Mg3PdPt2 (Cmmm) was studied in r2SCAN, where its hyperbolic bandwidth equals 0.00 eV and its ⟨ε_2^inter⟩ (800–2500 nm) equals 29.
Within r2SCAN, orthorhombic Ba₂AgGe₃ (Fddd, orthorhombic) is found to have a Ba 5d PDOS at E_F (states/eV/Ba atom) of 0.075, an Ag 4d PDOS at E_F (states/eV/Ag atom) of 0.005, a Ge 4s PDOS at E_F (states/eV/Ge atom) of 0.003 and a Ge 4p PDOS at E_F (states/eV/Ge atom) of 0.057.
Within r2SCAN, triclinic AlGe (P1̄, triclinic) is found to have an elastic stiffness constant C24 of -5.4 GPa, an elastic stiffness constant C25 of -2.8 GPa, an elastic stiffness constant C26 of -5.2 GPa, an elastic stiffness constant C34 of -13.9 GPa, an elastic stiffness constant C35 of -12.9 GPa and an elastic stiffness constant C36 of -2.0 GPa.
Within r2SCAN, rhombohedral ZnIn₂Ga (R3m, rhombohedral) is found to have an elastic stiffness constant C11 of 65.8 GPa, an elastic stiffness constant C12 of 44.4 GPa, an elastic stiffness constant C13 of 35.4 GPa, an elastic stiffness constant C33 of 46.5 GPa, an elastic stiffness constant C44 of 8.7 GPa and an elastic stiffness constant C14 of -0.4 GPa.